Mo(110) surface under thermal ALD of Mo with MoI<sub>4</sub>, O<sub>2</sub> and H<sub>2</sub> supplied in turn, doses: 10 Pa for 2 s then 100 Pa for 10 s then 100 Pa for 10 s, with 5 s purges by a mean-field microkinetic model on r²SCAN+rVV10//rev-vdW-DF2 (worse than guessing on published processes) (remark: this model missed its lab check; saturation is unsure, as dense layers rebuild the surface; no growth of Mo, with solid MoO2 favoured; that may be false, as this functional puts deposition too far uphill) => net Mo gain per ALD cycle at a substrate temperature of 100 °C 0.00 atoms/nm², net Mo gain per ALD cycle at a substrate temperature of 200 °C 0.00 atoms/nm², net Mo gain per ALD cycle at a substrate temperature of 300 °C 0.00 atoms/nm², net Mo gain per ALD cycle at a substrate temperature of 400 °C 0.00 atoms/nm²
thermal AB-cycle ALD of Mo₃Si (A = Mo(CO)₆, B = SiH₃Cl) on Si-terminated Mo₃Si(110), doses: 10 Pa for 2 s then 100 Pa for 10 s, with 5 s purges by a mean-field microkinetic model on optB88-vdW//rev-vdW-DF2 (worse than guessing on published processes) (remark: this model missed its lab check; growth from the precursor alone may be false; the model has no sink for the precursor's carbon, so any that stays limits growth; no growth of Mo3Si; that may be false, as this functional puts deposition too far uphill) => net Mo gain per ALD cycle at a substrate temperature of 400 °C 0.044 atoms/nm², net Si gain per ALD cycle at a substrate temperature of 400 °C 0.089 atoms/nm²
MoF<sub>6</sub>/SiCl<sub>4</sub>/H<sub>2</sub> thermal ALD of MoSi<sub>2</sub> (dosed in that order) on Si-terminated t-MoSi<sub>2</sub>(112) (t = tetragonal), doses: 10 Pa for 2 s then 100 Pa for 10 s then 100 Pa for 10 s, with 5 s purges by a mean-field microkinetic model on RPBE//rev-vdW-DF2 (worse than guessing on published processes) (remark: this model missed its lab check; saturation is unsure, as dense layers rebuild the surface; no growth of MoSi2; that may be false, as this functional puts deposition too far uphill) => net Mo gain per ALD cycle at a substrate temperature of 400 °C -0.076 atoms/nm², net Si gain per ALD cycle at a substrate temperature of 400 °C -0.16 atoms/nm²